Calculated properties

crystal & system & functional & remark & stable charge with the Fermi level at the VBM of In0.5Ga0.5As [e] & stable charge with the Fermi level at the CBM of In0.5Ga0.5As [e] \\
\hline
oxygen occupying an arsenic lattice site near the interface of Al$_2$O$_3$ on As-terminated In$_{0.5}$Ga$_{0.5}$As(001) & 4.4 Å inside the In$_{0.5}$Ga$_{0.5}$As from interface 1, where its top As-terminated (001) surface meets Al$_2$O$_3$ & HISS & one site in one model; shallow levels aren't counted; includes a wider rearrangement of the stack & 1 & -1 \\